At the r2SCAN+rVV10 level, interstitial W inside the layer in free-standing monolayer WSe2 (2H) under 2% biaxial compression (remark: the same atoms are lower as another defect; not checked against measurements) shows a defect formation energy in the neutral charge state, with the W chemical potential set by bcc W of 6.73 eV, a neutral defect formation energy (W-rich) of 6.73 eV and a neutral defect formation energy (Se-rich) of 8.31 eV.